DFT results

According to ωB97M-V//ωB97X-D3(BJ), the gas-phase dissociation BEt3⁺ → BEt2 + C2H5⁺ (remark: not checked against measurements) has an energy of dissociation at 0 K of 3.20 eV.